polar orthorhombic Pca2₁ HfO2 with an O vacancy at the 180° domain wall on (010), with the tetragonal pattern kept and the polar layers in register, at -2% biaxial strain across the polar axis, charge 0, defect at (0.25, 0.75, 0.25) of the non-polar parent's cell, 3-fold O site, one defect per 52 Å² of wall, wall moving with oxygen staying in its cation tetrahedron | r2SCAN+rVV10 (remark: not checked against measurements) | domain-wall step barrier through the defect, easier direction 0.063 eV | activation energy for the domain wall to step through the defect (harder direction) 0.063 eV | overall activation energy for the domain wall to cross the defect, easier direction 0.230 eV | ΔE_barrier for the DW to pass the defect, overall, harder direction 0.231 eV | Eb of the pristine domain wall (same wall area) 0.163 eV
3C-silicon carbide, Si self-interstitial (Si_i), 3C polytype, charge +3, spin 1/2, about C3v symmetry, nucleus: Si with 4 C at 1.81 to 2.01 Å and 1 Si at 2.40 Å, 2.4 Å from the atom with the most spin, mean of 3 alike | HSE06 (remark: the cell is far too small for this state; the isotropic part lacks core polarization) | isotropic HFCC of ²⁹Si -5.93 MHz | anisotropic part b of the silicon-29 hyperfine interaction (where A∥ = a + 2b) -2.78 MHz